When a two-dimensional crystal of PdPtTe$_{3}$Se is calculated with HISS+SOC (remark: doubtful), the work function φ is 5.35 eV.
When a slab cut parallel to the (11$\bar{2}$0) plane of PbAgLa (t ≈ 7 Å, outermost Ag atoms replaced with Au) is calculated with r²SCAN, the work function φ is 3.72 eV.
When an Al$_{2}$CoSi$_{2}$(010) slab (space group C2/m, #12) (3.7 Å thick film) is calculated with LDA, the work function φ is 4.76 eV.
We ran r2SCAN+D3(BJ)-ATM on a Cu$_{4}$Y(001) slab (space group I4/mmm, #139) (4.4 Å thick film) and found that its work function φ is 3.25 eV.
When a Heusler AlCo$_{2}$Ta(110) slab (6.2 Å thick film) is calculated with PBEsol, the work function φ is 4.60 eV.
When a Rh$_{2}$SrSiAs(100) slab (space group I4mm, #107) (6.2 Å thick film) is calculated with HSE06, the work function φ is 3.87 eV.
When the (0001) surface of MnNi3 (space group P63/mmc) (6.1 Å film) is calculated with r²SCAN, the work function φ is 4.60 eV.
When the (110) surface of In8Sn3 (space group C2/m) (13.0 Å film) is calculated with HSE06, the work function φ is 3.93 eV.
When the (11-20) surface of Cu3Al (space group P3m1) (4.0 Å film) is calculated with HISS, the work function φ is 4.58 eV.
We ran PBEsol on an IrFe$_{2}$(001) slab (space group Cmcm, #63) (10.1 Å thick film) (remark: not the ground state; doubtful) and found that its work function φ is 5.13 eV.
We ran optB88-vdW on a RuPdSrGe$_{2}$(100) slab (space group I$\bar{4}$m2, #119) (6.3 Å thick film) and found that its work function φ is 3.92 eV.
When a Zr$_{3}$Hf$_{2}$ScN$_{6}$(010) slab (space group C2/m, #12) (9.6 Å thick film) is calculated with HISS, the work function φ is 2.66 eV.